DFT results

(110) TiCoNiCu surface (P4mm), film thickness 8.4 Å by AM05 → density of electronic states g(E) within roughly 0.2 eV on either side of the Fermi level 0.845 states/eV per atom, degree of spin polarisation around E_F -19.24 %, maximum atom-resolved spin moment 0.358 μ_B
RaHN (I4mm), neutral H interstitial, 24-atom cell, from the pure elements by OFR2 (remark: doubtful: it includes the strain energy of another functional's geometry) → defect formation energy 1.35 eV
(10-11) Pt2Sn5 surface (R-3m), film thickness 11.7 Å by r²SCAN+SOC → density of electronic states g(E) within roughly 0.2 eV on either side of the Fermi level 0.416 states/eV per atom
(110) CdSnHg2Se4 surface (Pmn21), film thickness 11.4 Å by N12 (remark: doubtful: it includes the strain energy of another functional's geometry) → E_surf 0.02 J/m²